Compound & Symmetry & System & Method & Remark & Result \\
\hline
TaW2 & I4/mmm & - & PBEsol & - & density of states within about 0.4 eV of the Fermi level 0.417 states/eV per atom \\
CuAgIn2Sn2Se8 & Imm2 & - & PET-OMAD-S (machine-learned potential) & - & volume 24.6 Å³ per atom \\
Ca2Mg3Ag & P63/mmc & - & PET-OMat-S (machine-learned potential) & - & elastic constant C44 19.60 GPa; Poisson's ratio (Hill average) 0.261; longitudinal speed of sound in a polycrystal 4.619 km/s; transverse speed of sound in a polycrystal 2.628 km/s; elastic Debye temperature 293.1 K \\
Sc2TaNbO8 & Cm & - & PBEsol & - & volume 13.6 Å³ per atom \\
La4SbSe2S (110) & Imma & 6.1 Å slab & PBEsol & - & density of states within about 0.2 eV of the Fermi level 0.516 states/eV per atom \\
SrMg4AgZn2 & R-3m & neutral Zn interstitial, 32-atom cell, from the pure elements & LDA & doubtful: it includes the strain energy of another functional's geometry & defect formation energy -0.65 eV \\
ZrTiV2Si8 & P1 & neutral vanadium vacancy (Vac_V) (10-fold site), 36-atom simulation cell, with respect to the elemental phases & r2SCAN+rVV10 & doubtful: it includes the strain energy of another functional's geometry & defect formation energy 1.55 eV \\
Al4Hf2ZrC6 & R3m & Sn substituting for Al (site 3 of 4), 1 in 16 & r2SCAN+SOC & doubtful: it includes the strain energy of another functional's geometry & substitution energy 2.11 eV \\